DFT results

| Crystal | Symmetry | System | Method | Remark | Result |
|---|---|---|---|---|---|
| Si vacancy with 3 added H near the amorphous SiO2/amorphous InGaZnO4 interface | - | 1.8 Å into the a-SiO2 from interface 1 | DFT-r2SCAN | one site in one model; shallow levels aren't counted; includes a wider rearrangement of the stack | equilibrium trap charge state with EF at Ev of a-InGaZnO4 3 e; stable charge q with the Fermi energy at the amorphous InGaZnO4 conduction-band edge -1 e |
| the first intermediate in the aqueous cleavage of the Ge-O bond of Ge(SiH3)3-OH (a cluster model of SiGe) by F⁻ | - | 3 further explicit waters, etchant at 1 mol/L, associative path; at this point: adduct | B3LYP-D4/C-PCM | - | Ge–O distance to the leaving group 1.957 angstrom; Ge–F bond distance (new bond) 2.305 angstrom; angle θ between the newly formed bond and the bond to the leaving group (LG) 177 deg |
| cubic Y2O3 | Ia-3 | Va_{Y}, Y sublattice position coordinated by 6 O atoms, mean separation 2.28 Å, total spin magnetization 0 μB (charge state -1), 1 μB (charge state -2), metastable state of the -1 defect | DFT-r2SCAN | one charge is never the lowest (negative U); a lower electronic state was found | configuration coordinate displacement ΔQ for the -1/-2 transition 1.95 amu^½ Å; ΔR_max between charge states -1 and -2 0.10 angstrom |
| reaction MoO2I2(g) + 4 CH3OH(g) → Mo(s) + 4 HCHO(g) + 2 H2(g) + I2(g) + 2 H2O(g) | - | - | optB88-vdW//rev-vdW-DF2 | this method missed its lab check, putting depositions too far uphill | electronic energy of reaction 5.32 eV; Gibbs free energy of reaction at 200 °C and 1 bar partial pressure of each gas 2.17 eV; Gibbs free energy of reaction at 300 °C and 1 bar partial pressure of each gas 1.67 eV; Gibbs free energy of reaction at 400 °C and 1 bar partial pressure of each gas 1.16 eV |
| Si2N2O | Cmc21 | B on Si's site next to N on O's site, charge 0, spin 1, about C1 symmetry, nucleus: Si with 4 N at 1.70 to 1.80 Å, 1.8 Å from the atom with the most spin | r2SCAN on HSE06 geometries | - | site spin magnetisation (Voronoi-cell integration) -0.002 electrons |
| In-Ga-Zn oxide (amorphous, 3:2:1 metal atomic ratio) | - | O atom (bonded to 2 In, 1 Ga and 1 Zn; 3.94 Å from the defect) at an O vacancy holding one H (charge +1; as H on metal; the missing O was bonded to 2 In, 1 Ga and 1 Zn; nearest metals Ga at 1.8 Å, Zn at 2.1 Å, In at 2.2 Å, In at 2.5 Å and In at 3.4 Å) | HSE06 on r2SCAN geometries | such values missed their lab check; a learned potential made the glass | ¹⁷O QCC (C_Q) -3.86 MHz |
| 4H-SiC (P63mc) with Be on 1.56% of the C sites (7.6×10²⁰ cm⁻³) | - | periodic array of neutral dopants, site beside 4 Si (quasi-cubic), at the undoped r2SCAN lattice, site symmetry 3m, no spin-orbit coupling | LAK on r2SCAN geometries | not checked against measurements; another form is close in energy, and other methods may prefer it; the valence band edge is ill-defined | calculated second-lowest minority-spin in-gap impurity band, mean energy above the VBM 1.59 eV; calculated lower edge of the second-lowest minority-spin impurity band in the band gap relative to the VBM 1.37 eV; calculated E_top of the second-lowest minority-spin gap impurity band, referenced to EV 1.77 eV; filling of the second-lowest minority-spin impurity band in the gap 0.0 %; on-site Be weight of the second-lowest spin-minority impurity band within the band gap 26 %; fraction of the second-lowest minority-spin in-gap impurity band localized on the neighbors of Be 34 % |
| PH3 on SH/H-terminated Ge(100)-(2×1), one of each per dimer, with the SH groups all on one side of the dimer row | - | coverage 0.78 × 10¹⁴ cm⁻², molecular state | r2SCAN+rVV10 | - | net Bader charge of the adsorbate 0.02 e; vacuum level shift ΔE_vac due to adsorption -0.17 eV |
| amorphous In-Zn oxide (In:Zn = 1:3) | - | Zn atom (with a share of the trapped electrons; neighbours O at 1.97, 2.04 and 2.36 Å; nearest metal Zn at 2.51 Å; 1.59 Å from the defect) at an O vacancy with one H 2.2 Å away (charge -1; as H on metal; the missing O was bonded to 1 In and 3 Zn; the metals nearest to the vacant site are Zn at 1.6 Å, In at 1.9 Å, Zn at 2.1 Å, Zn at 2.2 Å and Zn at 3.2 Å) | DFT-r2SCAN | such values missed their lab check; a learned potential made the glass; the structure isn't a minimum in HSE06; it may ionize in a larger cell; metals trap two of the electrons, and in HSE06 such forms are almost never as stable as charge +1 | C_Q(⁶⁷Zn) 25.6 MHz; electric field gradient asymmetry parameter 0.67 |
| near-interface Si-O bond (regular, non-defective) in SiO2 on polar-face 4H-SiC, structural model 3 | - | 0.2 Å into the amorphous SiO2 from interface 1, the Si face, (0001), of 4H-SiC against SiO2, total charge 0, reaction: Si-O + H2 → Si-H + H-O | r2SCAN+rVV10 | one path at one site in one model; not checked against measurements | initial-state energy, EIS, with the lone neutral site and H2 in the gas phase as the energy zero -0.06 eV; saddle-point energy relative to the neutral site and H2 at infinite separation 2.01 eV; final-state energy relative to the isolated neutral site and gas-phase H2 0.18 eV |
| otherwise clean Si(001)-2×1 with rebonded SB steps | - | reaction SiCl3* → SiCl2* + Cl* (decomposition of an adsorbed fragment; the group's Cl moves to a surface Si atom that is two bonds from its site, and its Si atom bonds to a surface Si atom that is bonded to its site) at two neighbouring rebonded atoms at a step's foot (Si-SiCl3 and Si-Cl), 4.73 nm² cell | HSE06-D3(BJ)//r2SCAN+rVV10 | r2SCAN+rVV10 missed its lab check on barriers; a bare dimer is flat rather than buckled in some state; its electronic state is in doubt; the steps were kept buckled, though a level form with spins is lower in some methods | barrier height 0.83 eV; reverse activation barrier Ea(rev) 1.43 eV |
| amorphous InGaO_x (In/Ga = 1/2) | - | O atom (neighbours Ga at 1.88 Å (which has 4 O), Ga at 1.92 Å (3 O), Ga at 2.01 Å (5 O); 2.69 Å from the defect) at an O vacancy holding one H (charge -1; as H on metal; the missing O was bonded to 2 In and 1 Ga; nearest metals In at 1.9 Å, In at 1.9 Å, Ga at 1.9 Å, In at 3.3 Å and Ga at 3.5 Å) | DFT-r2SCAN | such values missed their lab check; a learned potential made the glass; metals trap two of the electrons, and in HSE06 such forms are almost never as stable as charge +1 | ¹⁷O QCC (C_Q) 2.91 MHz; electric field gradient asymmetry parameter 0.23 |